Calculated properties

- underdense amorphous InGaZnO$_4$ of density 5.24 g/cm³, 9 non-hydroxyl O atoms (those within 4 Å of the defect) at interstitial H (charge -1; as a hydroxyl; nearest metals Ga at 2.5 Å, In at 2.8 Å, Zn at 3.1 Å, Ga at 3.2 Å and Zn at 5.4 Å): r2SCAN (remark: not checked against measurements; a learned potential made the glass; it may ionize in a larger cell; metals trap two of the electrons, and in HSE06 such forms are almost never as stable as charge +1; includes a lasting rearrangement of the glass; without the cell's charged background, about 0.2 eV higher per unit of positive charge) mean initial-state O 1s binding-energy shift (relative to the same atoms without the defect) -0.12 eV